Calculated properties

Crystal	System	Method	Remark	Result
NH2/NH-terminated β-Si3N4(0001) (6.0 NH2 nm⁻², 6.0 NH nm⁻²)	reaction N-H* + SiH(NMe2)3 → N-Si(NMe2)3* + H2 (first ligand exchange), 1.50 nm² cell	rev-vdW-DF2//r²SCAN+rVV10	r2SCAN+rVV10 missed its lab check on barriers	activation energy from the adsorbed state 1.98 eV; E_TS relative to separated reactants 1.46 eV; reverse barrier from the adsorbed products 1.46 eV
amorphous Al2O3 with 7.2 OH per nm²	reaction C4H10O3P* + H* → C4H10 + HO3P* at a full inhibitor layer of butylphosphonic acid (bound by BuPO3H2 + OH* → PC4H10O3* + H2O; 5.4 per nm²), 1.11 nm² cell	ωB97M-V//r²SCAN+rVV10	r2SCAN+rVV10 missed its lab check on layers' densities and losses; a higher saddle may lie on the way; one patch of a glass that a learned potential made; other bonds change too; the slab has a lower form	activation energy E_a 3.27 eV
Cu2O(100) with 5.6 bridging OH/nm² (model of native copper oxide)	reaction O-H* + Hf(MeCp)2Me(OMe) → O-Hf(MeCp)2Me* + MeOH (Hf(MeCp)2Me(OMe) = methoxo(methyl)bis(methylcyclopentadienyl)hafnium), 1.43 nm² cell	optB88-vdW//r²SCAN+rVV10	r2SCAN+rVV10 missed its lab check on barriers	activation barrier from the adsorbed state 0.70 eV; E_TS relative to the separated reactants -0.53 eV
hydroxylated (101) surface of α-cristobalite SiO2, 4.9 OH nm⁻², all single silanols	reaction O-H* + SiMe3Cl → O-SiMe3* + HCl (first ligand exchange), 1.63 nm² cell	ωB97M-V//r²SCAN+rVV10	r2SCAN+rVV10 missed its lab check on barriers	activation energy from the adsorbed state 1.05 eV; E_TS relative to separated reactants 0.47 eV; reverse barrier from the adsorbed products 1.01 eV; E_a,overall incl. desorption (largest energy increase from any state to a later one) 1.05 eV
clean Ge(100) p(2×2) with asymmetric dimers	etch step (*Ge)2(*GeBr)GeBr → (*Ge)2GeBr2 + *Ge (Br moving from its neighbour; once the site has reacted with 1 Br2), 1.28 nm² cell	RPBE//r²SCAN+rVV10	r2SCAN+rVV10 missed its lab check on barriers; other bonds change too; the saddle covers only part of the step; the saddle may be that of another motion	activation energy barrier 0.87 eV
amorphous HfO2 with 6.7×10¹⁴ OH/cm²	reaction EtSH → SEt* + H* (by S-H scission; EtSH = ethanethiol), 1.19 nm² cell	ωB97M-V//r²SCAN+rVV10	r2SCAN+rVV10 missed its lab check on barriers; one patch of a glass that a learned potential made; other bonds change too	activation barrier from the adsorbed state 0.61 eV; E_TS relative to the separated reactants -0.40 eV
amorphous Si2N2O with 1.7 NH2, 3.4 OH and 3.4 NH per nm²	reaction O-H* + B2H6 → O-BH2* + BH3* + H2 (with further changes of bonds), 1.18 nm² cell	r²SCAN+rVV10	this method missed its lab check on barriers; a lower path may exist; its edge-sharing tetrahedra may be unusually reactive; one patch of a glass that a learned potential made; other bonds change too; the slab has a lower form	activation barrier from the adsorbed state 0.84 eV; E_TS relative to the separated reactants 0.46 eV
Cu (111), bare	reaction C2H5* + H2 → C2H6 + H* at a full inhibitor layer of iodoethane (bound by EtI → C2H5* + I*; 2.7 per nm²), 1.48 nm² cell	optB88-vdW//r²SCAN+rVV10	r2SCAN+rVV10 missed its lab check on layers' densities and losses	activation barrier from the adsorbed state 0.85 eV; E_TS relative to the separated reactants 0.78 eV; largest step barrier relative to a minimum on the path 0.61 eV; energy change of reaction from isolated reactants to adsorbed products -1.32 eV; net reaction energy with reactants and products at infinite separation -0.91 eV; by-product desorption energy 0.40 eV
Ru (0001), bare	reaction SiMe2(nBu)(NMe2) → C8H20NSi* + H* (by C-H scission; SiMe2(nBu)(NMe2) = butyl(dimethylamino)dimethylsilane), 1.01 nm² cell	rev-vdW-DF2//r²SCAN+rVV10	r2SCAN+rVV10 missed its lab check on barriers; crowded by its periodic images	activation barrier from the adsorbed state 0.32 eV; E_TS relative to the separated reactants -1.09 eV
4H-SiC(0001), with one H on each top Si atom	reaction Si-H* + MoO2Cl2 → Si-MoO2Cl* + HCl (ligand exchange on a hydrogen-ended surface), 0.98 nm² cell	ωB97M-V//r²SCAN+rVV10	not checked against measurements; a spin crossing wasn't calculated; on the hexagonally stacked one of this polytype's two terraces; the saddle covers only part of the step	activation energy from the adsorbed state 1.16 eV; E_TS relative to separated reactants 0.85 eV
Rh(111) with 9.1×10¹⁴ cm⁻² F adsorbed on the terrace	etch step *RhF2 + *F → RhF3(g) (the Rh is an adatom, and takes F from the terrace), 0.99 nm² cell	RPBE//r²SCAN+rVV10	not checked against measurements; a higher saddle may lie on the way; its electronic state is in doubt; r2SCAN+rVV10's magnetism here may be an artefact	activation energy barrier 0.09 eV; reverse barrier from the adsorbed products 0.13 eV
hydroxylated ZrO2 (monoclinic) (-111), 4.5 bridging OH/nm^2	reaction O-H* + Hf(NMe2)4 → O-Hf(NMe2)3* + HNMe2 (first ligand exchange), 1.33 nm² cell	HSE06-D3(BJ)//r²SCAN+rVV10	r2SCAN+rVV10 missed its lab check on barriers	activation energy from the adsorbed state 0.23 eV; E_TS relative to separated reactants -2.95 eV; reverse barrier from the adsorbed products 0.76 eV; E_a,overall incl. desorption (largest energy increase from any state to a later one) 0.55 eV
NiAl(110) with 1.1 Cl per nm² on its terrace	etch step *AlCl + *Cl → AlCl2(g) (the Al is an adatom, and takes Cl from the terrace), 0.92 nm² cell	rev-vdW-DF2//r²SCAN+rVV10	not checked against measurements; a higher saddle may lie on the way	activation energy barrier 0.06 eV; reverse barrier from the adsorbed products 0.49 eV
Si(111), with one H on each top Si atom	etch step (*Si)SiF3 + HCl(g) → *SiH + SiClF3(g) (HCl breaking the last Si-Si back bond), 1.15 nm² cell	HSE06-D3(BJ)//r²SCAN+rVV10	r2SCAN+rVV10 missed its lab check on barriers	activation energy from the adsorbed state 1.77 eV; TS energy relative to isolated reactants 1.56 eV; reverse barrier from the adsorbed products 2.30 eV; effective activation energy E_a,eff (largest rise from any state to any subsequent state, desorption included) 1.77 eV
bare GaN (10-10) slab subjected to +3.0% in-plane strain	reaction Ga(CH3)3(g) → Ga(CH3)2* + CH3* (dissociative adsorption; Ga(CH3)2 goes to the N atom and CH3 to the Ga atom) at two bonded surface atoms (bare Ga and bare N), 1.40 nm² cell	r²SCAN+rVV10	this method missed its lab check on barriers; no saddle was found; the barrier from the intact adsorbed state is unknown	activation energy relative to the initial point of the path 0.00 eV
Si(001)-2x1:Cl containing one Ge atom in the subsurface position right below the reaction site	reaction H2(g) + Cl* → H* + HCl(g) (exchange with a surface group; the two bonds swap partners) at a surface Si atom, 2.36 nm² cell	ωB97M-V//r²SCAN+rVV10 with a CCSD(T) cluster correction	not checked against measurements	activation energy from the adsorbed state 2.19 eV; E_TS relative to separated reactants 2.16 eV; reverse barrier from the adsorbed products 1.59 eV